{"formula": "ordered In0.5Ga0.5As", "sg": "R-3m, no. 166", "xc": "r²SCAN", "volume [Å3/atom]": 20.9}
{"formula": "sodium chromium oxide Na3CrO3", "sg": "P213, no. 198", "xc": "PBE+U", "volume [Å3/atom]": 17.4}